First-principles data

* amorphous SiO2 with 4.1 OH per nm², reaction AlMe2(OiPr) → AlC4H10O* + CH3* (AlMe2(OiPr) = isopropoxodimethylaluminium), 1.45 nm² cell: r²SCAN+rVV10 (remark: one patch of a glass that a learned potential made; the slab has a lower form) Bader charge of the reacting Si atom at the transition state 3.27 e, Bader charge of the reacting O atom at the transition state -1.70 e, Bader charge of the reacting Al atom at the transition state 2.49 e, Bader charge of the reacting C atom at the transition state -0.69 e
* β-Si$_3$N$_4$(0001) slab covered with 6.0 Cl/nm² and 6.0 NH/nm², etch step (*N)2(*NH)SiCl + H2O(g) → (*N)2(*NH)Si(OH) + HCl(g) (H2O replacing Cl), 1.50 nm² cell: r²SCAN+rVV10 (remark: charges from the smooth valence density) Bader charge of the reacting Si atom at the transition state 3.04 e, Bader charge of the reacting Cl atom at the transition state -0.71 e, Bader charge of the reacting O atom at the transition state -1.43 e, Bader charge of the reacting H atom at the transition state 0.68 e